r2SCAN+rVV10 run on KSc18Te21 in #189 finished: incompressibility = 33 GPa
r2SCAN run on Co8Ge in #139 finished: incompressibility = 191 GPa
r2SCAN run on CaN2Sn in #166 finished: ρ_calc = 5.94 g/cm3, energy relative to the most stable decomposition products = -85 meV/atom, cohesive energy (E_coh) = 4.33 eV atom⁻¹
r2SCAN run on Be2S3Zn in #36 finished: magnetic moment = 0.0 μB per atom
r2SCAN+rVV10 run on FeN5NiTh3 in #12 finished: elastic shear modulus = 101 GPa, modulus of elasticity = 259 GPa
r2SCAN+rVV10 run on As3LiO8 in #14 finished: elastic shear modulus = 113 GPa, modulus of elasticity = 282 GPa
r2SCAN run on Y7ScO12 in R-3, (21-34) surface finished: surface energy γ = 1.4 J m-2
r2SCAN run on O4SiV2 in #62 finished: theoretical VBM–CBM gap = 1.7 eV
r2SCAN+rVV10 run on CsPdRhSb2 in #119 finished: V/N = 29 Å^3/atom
r2SCAN run on MnFeAs2 in P21/m, no spin finished: ρ_calc = 8.27 g/cm3, cohesive energy (E_coh) = 3.34 eV atom⁻¹, electronic DOS g(EF) = 1.188 per eV per atom
rev-vdW-DF2 run on ZrSnSe3 in P21/m finished: magnetic moment = 0.0 μB per atom
r2SCAN run on Ba8O24Ti7Zr in #107, Vac_Ti× finished: M_tot(with vacancy) − M_tot(pristine) = 2 μ_B
r2SCAN+rVV10 run on CrPV in #62 finished: magnetic moment = 0.0 μB per atom
r2SCAN run on Ag2SeS in I-42d, (001) surface finished: surface energy γ = 0.1 J m-2
r2SCAN run on A15 Mo3Pt in Pm-3n, (110) surface finished: surface energy γ = 3.0 J m-2
HSE06 run on La2O32Sr29 in #139 finished: ρ_calc = 5.04 g/cm3, energy relative to the most stable decomposition products = 19 meV/atom